Simulation summary

BaAg₂SnS₄ (I222)
functional: DD-r2SCANH with spin-orbit coupling
bandgap difference (lowest direct − fundamental, DD-r2SCANH): 0.51 eV

Sr4TiN4 (P-1)
functional: DD-r2SCANH with spin-orbit coupling
bandgap difference (lowest direct − fundamental, DD-r2SCANH): 0.19 eV

Rb₃Ta(O₂)₄ (rubidium tetraperoxotantalate) (I4̄2m)
functional: DD-r2SCANH with spin-orbit coupling
bandgap difference (lowest direct − fundamental, DD-r2SCANH): 0.16 eV

InGeS₃ (P3̄1m)
functional: DD-r2SCANH with spin-orbit coupling
bandgap difference (lowest direct − fundamental, DD-r2SCANH): 0.72 eV